Q: What does PET-OMat-S (machine-learned potential) give for Fe3Ge in Pm-3m?
A: The formation energy is -0.10 eV per atom.

Q: What does PBE+D3 give for a sheet of BiSbSeTe2 in Pm, #6 (1 layer thick)?
A: The computed band gap is 0.88 eV.

Q: What does DFT (PBE) give for Zr2OsCu in P4/mmm, #123?
A: The density of states within about 0.4 eV of the Fermi level is 0.743 states/eV per atom.

Task: estimate the optB88-vdW result for selenium disulfide (SeS2) in C2, #5.
Answer: volume 24.8 Å³ per atom

Task: estimate the DFT (PBEsol) result for a chlorine-on-selenium substitution (next to 1 Cd and 3 Cu) in CdCuSe2 in R3m, #160 (7.14% Cl doping).
Answer: lattice constant a 4.081 Å, lattice constant c 20.06 Å, mean distance from the doped site to its 4 nearest neighbours 2.715 Å and change in volume per atom 1.542 %

Task: estimate the PET-MAD-S 1.6 (machine-learned potential) result for a (001)-oriented FeSi-type osmium monosilicide surface (4.8 Å thick film).
Answer: surface energy 2.83 J/m²

Q: What does DFT (r2SCAN) give for KNaGe7 in P3m1, #156 (remark: doubtful: it includes the strain energy of another functional's geometry)?
A: The formation energy is 0.10 eV per atom.

Task: estimate the DFT (LDA) result for KLiTaNbO6 in F-43m.
Answer: volume 12.0 Å³ per atom

Task: estimate the DFT (r2SCAN) result for an oxygen-on-nitrogen substitution (next to 3 Hf and 3 Zr) in Hf2Zr2N3 in R3m, #160 (at a (0001) biaxial strain of -0.8% (ordered structure's axes), site fraction 1/12) (remark: doubtful: the average over energy may be far from the value at the Fermi level itself, and can even change the other way).
Answer: density of states within about 0.4 eV of the Fermi level 0.404 states/eV per atom

Task: estimate the HSE06@PBE result for a (110)-oriented SrCa2F6 surface in Immm, #71 (13.0 Å thick film).
Answer: computed smallest direct gap 8.542 eV

Q: What does WC give for a sheet of CrIBr2?
A: The largest spin moment on one atom is 2.753 μB.

Q: What does DFT (PBE) give for La2YNbO7 in Ama2, #40 (remark: doubtful)?
A: The mean electron effective mass is 1.67 electron masses.

Q: What does rev-vdW-DF2 give for a neutral Te-on-Bi antisite in AlSb2BiTe5 in P3m1 (36-atom cell)?
A: The mean outward shift of the defect site's first shell of neighbours is 0.058 Å and the largest shift of a host atom is 0.251 Å.

Task: estimate the DFT (PBEsol) result for a cadmium-on-indium substitution in InBP2 in P3m1, #156 (site fraction 1/9).
Answer: density of states within about 0.4 eV of the Fermi level 0.165 states/eV per atom

Task: estimate the DFT (PBEsol) result for a neutral nickel monovacancy in Co3NiSi4 in R3, #146 (32-site supercell, all Δμ = 0 relative to the elemental phases).
Answer: formation energy 1.31 eV

Q: What does DFT (PBEsol) give for a zirconium-on-sodium substitution in NaCu2 in Fd-3m, #227 (site fraction 1/8)?
A: The density of states within about 0.4 eV of the Fermi level is 0.376 states/eV per atom.

Task: estimate the DFT (PBEsol) result for a (010)-oriented ordered Sn0.5Ge0.5S surface in Cm, #8 (5.9 Å thick film).
Answer: electron affinity 3.95 eV

Task: estimate the vdW-DF-cx result for GeSiO4 in C2221.
Answer: computed smallest direct gap 4.099 eV

Task: estimate the DFT (LDA) result for a (100)-oriented ScGaO3 surface in C2/m, #12 (18.8 Å thick film).
Answer: electron affinity 3.44 eV

Task: estimate the MACE-MPA-0 (machine-learned potential) result for silver indium selenide (AgInSe2) in P4/nmm, #129.
Answer: formation energy -0.31 eV per atom
In experiments on AgInSe2 (I-42d), the formation enthalpy is -241.8 kJ/mol.

Task: estimate the DFT (PBEsol) result for PdPt3S4 in Fmmm, #69 (remark: doubtful: the gap is so narrow that the bands may be crossed or inverted).
Answer: computed band gap 0.14 eV

Q: What does PET-OMAD-S (machine-learned potential) give for Zr3CN2 in P-3m1, #164?
A: The bulk modulus is 229 GPa.

Q: What does r²SCAN+rVV10 give for InGaBN3 in P63/m, #176 (remark: doubtful: it includes the strain energy of another functional's geometry)?
A: The energy of mixing from InB2N3 and InGa2N3 in the P63/mcm structure is -8.120 meV/atom.

Task: estimate the HSE06@PBE result for a (100)-oriented YAl2N3 surface in P21/m, #11 (11.1 Å thick film).
Answer: computed smallest direct gap 0.754 eV